Calculated properties

When ordered Si0.5Ge0.5 (Pmma, No. 51) is calculated with r2SCAN meta-GGA, the volume is 21 Å³/atom.

We ran DFT (PBEsol) on VMnBa2O6 (Pmm2, No. 25) and found that its volume is 12 Å³/atom.